Compound; Symmetry; System; Functional; Remark; Result
a single Mn adatom on bare cubic TaN(100), distorted; -; -; RPBE; "the same calculation in r2SCAN+rVV10 missed its lab check on barriers; a soft, vacancy-free slab, unlike the real crystal"; "hopping diffusion barrier in the easiest direction 0.300 eV; hopping diffusion barrier in the second easiest direction 0.337 eV"
α-Al2O3; R-3c; Hf on Al's site next to Mg on Al's site, in its lowest form at each charge; HSE06; "its two charges lie on unlike sites or axes; not checked against measurements"; "transition level above valence band (0/-1) 7.23 eV; pressure coefficient of the transition level's height above the valence band (0/-1) 13 meV/GPa; pressure coefficient of the transition level's depth below the conduction band (0/-1) 39 meV/GPa"
indium phosphide; -; In-on-P antisite defect, charge +2, spin 1, about C3v symmetry, nucleus: P with 4 In at 2.55 to 2.56 Å, 8.15 Å from the atom with the most spin, mean of 3 alike; HSE06; the ground state is unsure; "net spin on the atom (in its Voronoi cell) 0.012 electrons; net s spin on the atom (in its PAW sphere) 0.001 electrons; net p spin on the atom (in its PAW sphere) 0.007 electrons"
N_O + H near the interface of amorphous HfO₂ on amorphous InGa₃Zn₂O₈; -; d_int = 2.3 Å (in a-InGa₃Zn₂O₈, from interface #1); HSE06; "one site in one model; the passivant doesn't stay bonded at the defect; its depth differs with its charge"; net spin moment (charge state +4) 0.00 μB
Mo(PF₃)₆ adsorbed on Mo(110) with an H precoverage of 4.6 nm⁻²; -; 1.75 nm² surface supercell; optB88-vdW//rev-vdW-DF2; "the same calculation in rev-vdW-DF2 missed its lab check on clean surfaces; a ligand is bound by another atom than usual; it binds differently on the clean surface"; change in adsorption energy from the clean surface (positive if weaker) -0.26 eV
amorphous mixed oxide of indium, gallium and zinc in the atomic proportions 2:1:3; -; "O atom (bonded to 4 Zn; 2.44 Å from the defect) at interstitial H (charge -1; as H on metal; nearest metals Zn at 1.6 Å, Zn at 1.7 Å, Zn at 2.8 Å, Zn at 2.8 Å and Ga at 3.0 Å)"; r2SCAN; "such values missed their lab check; a learned potential made the glass; usually not the lowest form at this charge"; "quadrupole coupling C_Q of ¹⁷O -2.66 MHz; field-gradient asymmetry η 0.59"
decomposition of the HCl adsorbate to Cl and H adatoms on aluminum-terminated Ni₂Al₃(10-11); -; -; RPBE//rev-vdW-DF2; -; "activation barrier from the adsorbed reactant 0.05 eV; energy of the transition state relative to the gas-phase reactant 0.04 eV"
amorphous mixed oxide of indium, gallium and zinc in the atomic proportions 1:3:6; -; "H atom (neighbours In at 1.86 Å (which has 4 O), In at 2.30 Å (5 O); nearest O at 2.61 and 2.75 Å) at an O vacancy holding one H (charge +1; as H on metal; the missing O was bonded to 3 In and 1 Zn; nearest metals In at 2.2 Å, In at 2.5 Å, Zn at 2.5 Å, In at 2.5 Å and In at 3.0 Å)"; LAK on r2SCAN geometries; "such values missed their lab check, which had only other elements; a learned potential made the glass"; "quadrupole coupling C_Q of ²H 0.038 MHz; field-gradient asymmetry η 0.44"
α-quartz SiO2; P3221; S on O's site next to Zr on Si's site, charge -1, spin 1/2, about C1 symmetry, nucleus: O with 2 Si at 1.60 to 1.63 Å, 3.64 Å from the atom with the most spin; PBEsol on HSE06 geometries; -; "isotropic ¹⁷O hyperfine coupling a -41.4 MHz; axial ¹⁷O hyperfine coupling b (A∥ = a + 2b) -1.21 MHz; quadrupole coupling eQVzz/h of ¹⁷O -4.91 MHz; net spin on the atom (in its Voronoi cell) 0.043 electrons"
Al₈SbAs₇; F-43m; interstitial Si, alloy with an ordered atomic arrangement; r2SCAN; -; "Bader charge of the Si atom (defect charge +2) 0.04 e; Bader charge of the Si atom (defect charge +1) -0.38 e; Bader charge of the Si atom (defect charge 0) 0.00 e"
CuAu-I ordered InGaAs₂; -; Zn at the Ga position neighboring interstitial H, ordered alloy, ground-state structure in each charge state; DD-r2SCAN; not checked against measurements; "relaxation volume (charge 0) 10.9 Å³; slope of the formation energy with tensile biaxial strain in the (001) plane (charge 0) -67 meV/%; slope of the formation energy with tensile strain under uniaxial stress along [100] of the tetragonal cell (charge 0, minimum over orientations) -49 meV/%; slope of the formation energy with tensile strain under uniaxial stress along [100] of the tetragonal cell (charge 0, maximum over orientations) -16 meV/%"
4H-silicon carbide; -; Mg at the Si position neighboring P at the C position, 4H stacking, q = -1, on lattice sites C (4 × Si, d = 1.89 Å) and Si (4 × C, d = 1.88–1.89 Å); r2SCAN; -; Bader charge of C (one atom 3.7 Å from the defect's centre) -2.74 e